RPA@r²SCAN run on Ba1 Sr1 Te2 in R3m finished: formation energy from the elements = -1.99 eV/atom
HSE06 hybrid DFT run on Co2 Ge2 Sr1 in I4/mmm finished: formation energy from the elements = -0.20 eV/atom
r²SCAN+rVV10 run on Ga1 In1 Y2 in Amm2 (remark: doubtful: it includes the strain energy of another functional's geometry) finished: formation energy from the elements = -0.69 eV/atom
TPSS run on CdGeN2 in I-42d (remark: doubtful: it includes the strain energy of another functional's geometry) finished: formation energy from the elements = 0.08 eV/atom
r²SCAN+SOC run on Al1 As2 Ga3 P2 in R3m finished: formation energy from the elements = -0.53 eV/atom
HSE06 hybrid DFT run on Al2 Pt1 Rh1 in I-4m2 (remark: doubtful: it includes the strain energy of another functional's geometry) finished: formation energy from the elements = -1.04 eV/atom
HSE06 hybrid DFT run on Sr2As2O2Te3 in C2/m finished: formation energy from the elements = -1.34 eV/atom
r²SCAN+D3(BJ) run on MgIn2Se4 (magnesium indium selenide) in I-4 (remark: doubtful: it includes the strain energy of another functional's geometry) finished: formation energy from the elements = -0.92 eV/atom
r2SCAN meta-GGA run on Bi1 Lu1 O3 in R3c finished: formation energy from the elements = -2.53 eV/atom
rev-vdW-DF2 run on Cl2 Se2 Zr1 in C2/m finished: formation energy from the elements = -1.46 eV/atom
PET-MAD-S 1.6+D3(BJ) (machine-learned potential) run on Se3 Sr4 Te1 in R-3m finished: formation energy from the elements = -2.34 eV/atom
DFT-LDA run on Cu1 I2 Li4 N1 in Immm finished: formation energy from the elements = -1.09 eV/atom
PET-OMat-S (machine-learned potential) run on CrRh4CuGa2 in P4/mmm finished: formation energy from the elements = -0.39 eV/atom
DFT-LDA run on Al2 Ga1 N4 Sc1 in P3m1 finished: formation energy from the elements = -1.49 eV/atom
DFT (PBEsol) run on Cs2 F6 Fr1 Sc1 in I4/m finished: formation energy from the elements = -3.28 eV/atom
DFT (PBEsol) run on SrCuGa in P63/mmc finished: formation energy from the elements = -0.24 eV/atom